Calculated properties

| Compound | Symmetry | Theory | Result |
|---|---|---|---|
| C4H12Cl4S2Zr | #9 | r2SCAN+rVV10 | 4d-projected electron count per Zr site in the occupied bands 2.4; 2p-projected electron count per C site in the occupied bands 3.4; 1s-projected electron count per H site in the occupied bands 0.6; occupied H 1s band centre relative to the VBM -4.58 eV; 3p-projected electron count per S site in the occupied bands 4.1; 3p-projected electron count per Cl site in the occupied bands 5.4 |
| CrMnB2 | #38 | r2SCAN | average Bader volume of Cr 8.7 Å³; average Bader volume of Mn 8.9 Å³; average Bader volume of B 7.9 Å³ |
| TiCoSi | #62 | r2SCAN | worst-axis resistivity scaling figure of merit ρ_0 × λ 37.2 ×10⁻¹⁶ Ω m²; spin polarization of the current -12 % |
| Rb4Ag2SbAs | #38 | HSE06 | calculated minimum direct band gap 1.82 eV; calculated E_g^SOC 1.80 eV; calculated minimum vertical band gap in the presence of SOC 1.80 eV |